DFT results

We ran HSE06@PBE on CaZnO2 (space group Pmmn) (+2.4% biaxial strain in the (001) plane) and found that its calculated E<sub>g</sub> (direct) is 4.290 eV.